Calculated properties

rock-salt LaN (space group Fm-3m)
functional: r²SCAN shifted to the HSE06 gap
direct absorption at 589 nm: 18 per μm
efficiency of an ideal solar cell 0.5 μm thick by direct absorption: 23.2 %

Cs4BiPa3O12 (space group Im-3m)
functional: r²SCAN shifted to the HSE06 gap
direct absorption at 589 nm: 0.00 per μm
efficiency of an ideal solar cell 0.5 μm thick by direct absorption: 10.3 %

MgNbRuIn (space group F-43m)
functional: r²SCAN shifted to the HSE06 gap
direct absorption at 589 nm: 96 per μm
efficiency of an ideal solar cell 0.5 μm thick by direct absorption: 19.0 %

GaBeCoTi (space group F4̄3m)
functional: r²SCAN shifted to the HSE06 gap
direct absorption at 589 nm: 110 per μm
efficiency of an ideal solar cell 0.5 μm thick by direct absorption: 8.0 %

PdMnRb₂Br₆ (space group Fm3̄m)
functional: r²SCAN+U+rVV10 shifted to the HSE06 gap
direct absorption at 589 nm: 17 per μm
efficiency of an ideal solar cell 0.5 μm thick by direct absorption: 12.1 %

Ti₄InSe₈ (space group F4̄3m)
functional: r²SCAN shifted to the HSE06 gap
direct absorption at 589 nm: 4.0 per μm
efficiency of an ideal solar cell 0.5 μm thick by direct absorption: 24.4 %

TlRbFr₂Br₆ (space group Fm3̄m)
functional: r²SCAN+rVV10 shifted to the HSE06 gap
direct absorption at 589 nm: 0.00 per μm
efficiency of an ideal solar cell 0.5 μm thick by direct absorption: 3.4 %

LaSr₃P₃ (space group P2₁3)
functional: r²SCAN+rVV10 shifted to the HSE06 gap
direct absorption at 589 nm: 6.1 per μm
efficiency of an ideal solar cell 0.5 μm thick by direct absorption: 25.7 %

SnPtTe (space group P2₁3)
functional: r²SCAN shifted to the HSE06 gap
direct absorption at 589 nm: 51 per μm
efficiency of an ideal solar cell 0.5 μm thick by direct absorption: 2.9 %

Cs4CaSn3Br12 (space group Im-3m)
functional: r²SCAN+rVV10 shifted to the HSE06 gap
direct absorption at 589 nm: 3.6 per μm
efficiency of an ideal solar cell 0.5 μm thick by direct absorption: 23.3 %

Sr4Ti3VO12 (space group I4/mmm)
functional: r²SCAN+U shifted to the HSE06 gap
direct absorption at 589 nm: 0.00 per μm
efficiency of an ideal solar cell 0.5 μm thick by direct absorption: 5.3 %

FeTaLiGe (space group F4̄3m)
functional: r²SCAN shifted to the HSE06 gap
direct absorption at 589 nm: 0.00 per μm
efficiency of an ideal solar cell 0.5 μm thick by direct absorption: 10.8 %